First-principles data

NbLaPb₂O₆ (space group No. 12) by SevenNet-l3i5+D3(BJ) (machine-learned potential) => energy of formation -2.25 eV/atom
PdAu₅Ag₄ (space group No. 10) by PET-OMat-S (machine-learned potential) => energy of formation -0.09 eV/atom
C₈H₆Br₄ (space group No. 2) by HSE06+D3(BJ) (remark: doubtful: it includes the strain energy of another functional's geometry) => energy of formation -0.09 eV/atom
Hg3Zn2Se5 (space group Cm) by DFT (LDA) (remark: doubtful: it includes the strain energy of another functional's geometry) => energy of formation -0.37 eV/atom
Cu₃Ni₄ (space group No. 139) by DFT-PBEsol => energy of formation 0.09 eV/atom
Sr₂Ca₂AsBiO (space group No. 107) by DFT (r2SCAN) => energy of formation -1.88 eV/atom
In3Al2N3Sb2 (space group Imm2) by DFT-PBEsol => energy of formation -0.04 eV/atom
PbHg2SnS4 (space group Pmmm) by PET-MAD-S 1.6 (machine-learned potential) => energy of formation -0.32 eV/atom
Al₂Tl₄Ca₃ (space group No. 12) by PET-MAD-S 1.6 (machine-learned potential) => energy of formation -0.32 eV/atom
Sc2S2Se (space group R-3m) by r²SCAN+D3(BJ) => energy of formation -2.11 eV/atom
SnSi6C3Ge4 (space group Cm) by DFT-PBEsol => energy of formation 0.16 eV/atom
Sb₄Se₃ (space group No. 166) by MACE-MPA-0 (machine-learned potential) (remark: doubtful: it includes the strain energy of another functional's geometry) => energy of formation -0.17 eV/atom